DFT results

Within LAK on r²SCAN geometries, an O atom (bonded to 1 In, 1 Ga and 2 Zn at 1.90 to 2.17 Å) in a-InGaZnO₄ (cooling rate 270 K/ps) (defect-free, melt-quenched sample 2) (remark: such values missed their lab check; a learned potential made the glass) is found to have an electric quadrupole coupling constant C_Q of the O-17 nucleus of 2.65 MHz.
Within transition-state theory on rev-vdW-DF2//r²SCAN+rVV10, the reaction BuSH → SBu* + H* (by S-H scission, opening one of the surface's Si-Si bonds; BuSH = butanethiol) on Si(100)-2×1:H, with a single H on every dimer atom (cell footprint 1.18 nm², gas pressure set to 10 Pa) (remark: this method missed its lab check on sticking probabilities) is found to have a log10 of the net turnover frequency in s⁻¹ at 150 °C, neglecting competing reactions of -11.8, a log10 of the net turnover frequency in s⁻¹ at 250 °C, neglecting competing reactions of -9.6, a log10 of the net turnover frequency in s⁻¹ at 350 °C, neglecting competing reactions of -8.2 and a log10 of the net turnover frequency in s⁻¹ at 450 °C, neglecting competing reactions of -8.0.
gaseous NbI4 (name: niobium tetraiodide) was studied in binary-encounter-Bethe (BEB) theory on Hartree-Fock orbitals with an ωB97M-V threshold (remark: not checked against measurements; its ionization threshold is unsure; Hartree-Fock's electronic state may differ from DFT's), where its σ_ion (total, electron impact, 8 eV) equals 0.0844 Å², its σ_ion (total, electron impact, 10 eV) equals 0.379 Å², its σ_ion (total, electron impact, 12 eV) equals 2.01 Å², its σ_ion (total, electron impact, 15 eV) equals 6.85 Å², its σ_ion (total, electron impact, 20 eV) equals 13.3 Å² and its σ_ion (total, electron impact, 30 eV) equals 20.2 Å².
the Ru(101̄1)-mediated fragmentation of Al(CH₃)* into Al* and CH₃* was studied in harmonic transition-state theory on r²SCAN+rVV10//rev-vdW-DF2 (remark: the same calculation in rev-vdW-DF2 missed its lab check on barriers), where its log10 of the forward rate constant in s⁻¹ at 200 °C equals 5.3, its log10 of the forward rate constant in s⁻¹ at 300 °C equals 6.4, its log10 of the forward rate constant in s⁻¹ at 400 °C equals 7.1 and its log10 of the backward rate constant in site⁻¹ s⁻¹ at 300 °C and unit coverages equals 5.0.
Cl at the Σ3 (111)[1-10] symmetric tilt grain boundary in fcc Ir (one solute atom per 0.77 nm²) was studied in r2SCAN (remark: this method missed its lab check), where its E_seg,min (from a bulk Ir substitutional site, negative if bound) equals -0.19 eV.
Within r²SCAN+rVV10, the reaction OH* + HCOOH → O2CH* + H2O on methylated a-SiO₂ representing SiOCH, with surface densities of 2.8 nm⁻² for Si-CH₃ and 1.4 nm⁻² for OH (cell footprint 1.45 nm²) (remark: not checked against measurements; one patch of a glass that a learned potential made; the slab may have a lower form) is found to have an adsorbed-product state energy with respect to the isolated reactants of -0.32 eV, an overall energy change of reaction from isolated reactants to isolated products of 0.07 eV and a ΔE_des (gaseous product) of 0.39 eV.
Within ωB97M-V//ωB97X-D3(BJ), the gas-phase dissociative electron attachment e⁻ + LuMe3 → LuMe2 + CH3⁻ (remark: not checked against measurements) is found to have a 0 K thermochemical limit for the reaction of 2.85 eV.
Within rev-vdW-DF2, CoCp(CO)2 adsorbed on bare W(110) (undissociated, 0.88 molecules/nm²) (remark: at best metastable, as a reacted form is lower in r2SCAN+rVV10) is found to have a shortest bond from adsorbate C to surface W of 2.10 Å.
Within DLPNO-CCSD(T)/CBS//B3LYP-D4 plus ωB97M-V/SMD solvation with no outer waters and a literature proton hydration energy, the aqueous ionization of [Cu(C₂H₃N₃)(H₂O)₂]⁺ to [Cu(C₂H₃N₃)(OH)] and H⁺ accompanied by H₂O loss (ligand, in any protonation state: 1,2,4-triazole) (remark: the same calculation in ωB97M-V/SMD missed its lab check; the method's mean absolute error on like measurements is 4.4 log units) is found to have a pKa (25 °C) of 5.1.
the CH₂C(O)CHC(CH₂)O* + O* → CH₂C(O)CHC(CH)O* + OH* step on the (0001) surface of Co was studied in harmonic transition-state theory on r²SCAN+rVV10//rev-vdW-DF2 (remark: the same calculation in rev-vdW-DF2 missed its lab check on barriers; its magnetic state may differ from rev-vdW-DF2's), where its log10 of the forward reaction rate per site in s⁻¹ at unit coverages and 200 °C equals -2.8, its log10 of the forward reaction rate per site in s⁻¹ at unit coverages and 300 °C equals 0.1, its log10 of the forward reaction rate per site in s⁻¹ at unit coverages and 400 °C equals 2.0 and its log10 of the backward rate constant in site⁻¹ s⁻¹ at 300 °C and unit coverages equals 1.9.
Within r2SCAN, interstitial O in amorphous In-Zn oxide (In:Zn = 1:1) (at a site where it rests at charge 0 as a peroxide ion, with O bonded to Zn at 1.99 Å, Zn at 2.16 Å, In at 2.21 Å, and O bonded to Zn at 2.12 Å, Zn at 2.19 Å, In at 2.30 Å) (remark: a learned potential made the glass; not checked against measurements, and a related check on crystals missed; one site in one model) is found to have a (0/−2) charge transition level above the VBM of 0.62 eV.
Within rev-vdW-DF2//r²SCAN+rVV10, the reaction In (second layer) + Si (top layer) → In (top layer) + Si (second layer) (direct exchange between the top two layers; the two bonded atoms swap places directly, with no adatom or vacancy to help) on 2×1-reconstructed clean Si(001) surface at −1.5% biaxial in-plane strain (cell cross-section 2.29 nm² parallel to the surface) (remark: not checked against measurements; the surface rearranged as it relaxed) is found to have an E_act of 0.61 eV.